Simulation summary

Calculations on the reaction CCH2CH2CO* → CCHCH2CO* + H* on Ru(0001) with rev-vdW-DF2 yield a C-H bond length in the transition state (breaking bond) of 1.62 Å, a TS imaginary mode frequency with a frozen slab (absolute value) of 824 cm⁻¹, a net Bader charge of the adsorbate at the transition state of -0.98 e and a change in forward activation energy on including zero-point energy of -0.17 eV.